Computed values

triclinic ordered RuPSe₀.₅S₀.₅ in P1̄, P1̄ configuration, 57% heteroatomic pairs; LDA (remark: doubtful: it includes the strain energy of another functional's geometry); total energy minus that of the P1̄ configuration in which 36% of pairs are unlike: 5.381 meV/atom